DFT results

compound  symmetry  system  functional  remark  result
WCr2PtC  P4/mmm  -0.5% biaxial strain in the (001) plane  rMGGAC  -  density of states N(E) averaged over approximately EF ± 0.4 eV 0.613 states/eV per atom; largest single-site spin moment (m_max) 2.258 Bohr magnetons
monoclinic Fe₁₀CoPd  C2/m  +2% uniaxial deformation along [010]  PET-OMat-S (machine-learned potential)  -  average volume per atom 12 Å³/atom
InGaB2N4  I-42m  -  GGA-PBEsol  -  calculated lowest direct bandgap 1.954 eV
orthorhombic Ta₃Nb₂Fe  Cmmm  moments aligned ferromagnetically  GGA-PBEsol  -  density of states N(E) averaged over approximately EF ± 0.4 eV 0.942 states/eV per atom; near-EF spin polarization 3.30 %; modulus of rigidity (Hill average) 56.78 GPa; modulus of elasticity (Hill average) 156.1 GPa; largest single-site spin moment (m_max) 0.426 Bohr magnetons; Poisson's ratio (Hill) 0.374
trigonal ScSb₅Te₉  P3m1  -  rVV10  without LO-TO splitting  maximum zone-center phonon frequency (no LO-TO splitting) 212 1/cm
cubic TiOsFeAl  F4̄3m  +1.2% (001) biaxial strain  GGA-PBEsol  -  calculated density 10.05 g/cm3; average nearest-neighbor distance 2.583 Å; minimum distance from Os to its nearest neighbors 2.583 Å; largest Os–ligand distance in the first coordination shell 2.583 Å; strain perpendicular to the (001) plane -1.110 %
tetragonal Ca₅Pt₂Sn  I4/mcm  -  SevenNet-l3i5 (machine-learned potential)  -  average volume per atom 28 Å³/atom
monoclinic Y₆ScGaN₈  P2/m  -  optB88-vdW  doubtful: it includes the strain energy of another functional's geometry  formation enthalpy -1.9 eV per atom
cubic Ag₇Cd  Fm3̄m  using the Ag₇In cell parameters  GGA-PBEsol  -  B0 106 GPa
tetragonal La₂FeGaC  P4/mmm  -  GGA-PBEsol  -  calculated band gap 0.0 eV
tetragonal La₂Ir₃CuAl₄  P4̄m2  -  PET-OMat-S (machine-learned potential)  -  modulus of rigidity (Hill average) 12.03 GPa; modulus of elasticity (Hill average) 34.84 GPa; elastic stiffness constant C11 140.6 GPa; elastic stiffness constant C12 84.25 GPa; elastic stiffness constant C13 108.3 GPa; elastic stiffness constant C33 141.1 GPa
Mg3Pd2Zn  Cmmm  -  GGA-PBEsol  -  formation enthalpy -0.5 eV per atom
Se3S2  Cc  -  HSE06+D3(BJ)  -  calculated lowest direct bandgap 2.462 eV; harmonic average of the effective mass of holes over crystal directions 1.416 m_e
tetragonal Na₂TlPO₄  I4̄2m  -  GGA-PBEsol  -  formation enthalpy -2.0 eV per atom
rhombohedral VCr₄Mo₂  R3̄m  -  WC  -  density of states N(E) averaged over approximately EF ± 0.2 eV 0.601 states/eV per atom
tetragonal Co₂IrNi₃Ga₂  P4̄m2  -  GGA-PBEsol  -  density of states N(E) averaged over approximately EF ± 0.2 eV 0.829 states/eV per atom; near-EF spin polarization -42.56 %; largest single-site spin moment (m_max) 1.458 Bohr magnetons
monoclinic Co₅Pd₂Ni₅  C2/m  -3% biaxial strain parallel to (010), zero out-of-plane strain  r²SCAN  -  total magnetic moment per atom 1.1 μB/atom
orthorhombic SrNi₃O₄  Cmmm  using the SrCu₃O₄ cell parameters  r²SCAN  -  density of states N(E) averaged over approximately EF ± 0.2 eV 0.466 states/eV per atom; near-EF spin polarization -98.86 %; largest single-site spin moment (m_max) 1.224 Bohr magnetons
tetragonal TaNb₂Mo₃  I4/mmm  I4/mmm atomic arrangement with 56% mixed pairs  GGA-PBEsol  -  density of states N(E) averaged over approximately EF ± 0.4 eV 0.689 states/eV per atom; relative energy E_rel (reference: P4/mmm ordering) 0.609 meV atom⁻¹
tetragonal Ir₅Al  P4/mmm  -  r²SCAN  -  average volume per atom 15 Å³/atom
Na3SbO4  P-43n  -  LDA  -  me* 0.39 m_e
rhombohedral Ge₅Si₅C₄  R3m  -  GGA-PBEsol  -  density of states N(E) averaged over approximately EF ± 0.4 eV 0.211 states/eV per atom
rhombohedral LuAlB₂O₆  R3̄  -  HSE06  -  onset energy of strong light absorption (abs. coeff. 10/μm) 8.188 eV; reflectivity R(λ = 589 nm) 6.998 %; real refractive index (589 nm) 1.719; Im(ñ) at 589 nm 0.000; real refractive index (193 nm) 1.893; Im(ñ) at 193 nm 0.000
ZnHg3Te4  Amm2  -  r²SCAN  -  average volume per atom 34 Å³/atom